DFT results

amorphous In-Ga oxide (In:Ga = 1:5), Ga atom (bonded to 4 O; to 5 O without the defect; 2.04 Å from the defect) at an O vacancy (charge +2; the missing O was bonded to 3 Ga; nearest metals Ga at 2.0 Å, Ga at 2.0 Å, Ga at 2.3 Å, Ga at 2.8 Å and Ga at 3.0 Å); DFT-r2SCAN (remark: such values missed their lab check; a learned potential made the glass); ⁷¹Ga NMR quadrupolar coupling parameter C_Q: 16.8 MHz; electric field gradient asymmetry parameter: 0.85
Ga-Zn-O in the amorphous phase (Ga:Zn at. ratio 5:1), Ga atom (bonded to 5 O; to 4 O without the defect; 3.50 Å from the defect) at an O vacancy holding two H (charge 0; as two H on metals; the missing O was bonded to 3 Ga; nearest metals Ga at 1.7 Å, Ga at 1.9 Å, Ga at 2.1 Å, Zn at 2.9 Å and Ga at 3.0 Å); LAK on r2SCAN geometries (remark: such values missed their lab check; a learned potential made the glass); ⁷¹Ga NMR quadrupolar coupling parameter C_Q: 18.7 MHz